First-principles data

PBEsol run on CoCrP2 (Pmc21) finished: lattice parameter a = 3.096 angstrom, cell length b = 5.747 angstrom, c = 5.163 angstrom
r²SCAN run on Ti5Ge3 (P63/mcm), Y incorporated on the Ti sublattice (15-fold site), 1 out of 20 finished: lattice parameter a = 7.584 angstrom, c = 5.244 angstrom, mean dopant-site bond length (CN = 15) = 3.126 angstrom, per-atom volume change ΔV/V_0 = 2.370 %